Calculated properties

The reaction O-Ta(NMe2)3(OH)* + H2O → O-Ta(NMe2)2(OH)2* + HNMe2 (co-reactant's ligand exchange; following O-H* + Ta(NMe2)5 → O-Ta(NMe2)4* + HNMe2 and then O-Ta(NMe2)4* + H2O → O-Ta(NMe2)3(OH)* + HNMe2; the grafted Ta is bonded to one O of the surface) on (101)-oriented alpha-cristobalite SiO2 with a silanol number of 4.9 OH/nm2 (all single silanols) (A_cell = 1.63 nm²) was studied in r2SCAN+rVV10 (remark: this method missed its lab check on barriers), where its activation barrier (from the adsorbed state) equals 0.50 eV, its transition-state energy (relative to the separated reactants) equals -0.60 eV, its reverse barrier (from the adsorbed products) equals 1.08 eV and its overall barrier (largest rise from any state to a later one, desorption included) equals 1.08 eV.
Within r2SCAN+rVV10, the etch step Cl2(g) → Cl (on a further I) + Cl (on the site's own Ge), with none of the surface's bonds parted, and I-I formed (the first reaction of Cl2 near the Ge-Ge dimer bond of (*Ge)2(*GeI)GeI) on Ge(100)-(2×1), with one I on each dimer atom (1.28 nm² cell) (remark: this method missed its lab check on barriers; a lower path may exist; another bond may react more easily) is found to have an activation barrier (from the adsorbed state) of 1.02 eV, a transition-state energy (relative to the separated reactants) of 0.75 eV, a reverse barrier of 0.52 eV and an overall barrier (largest rise from any state to a later one) of 1.02 eV.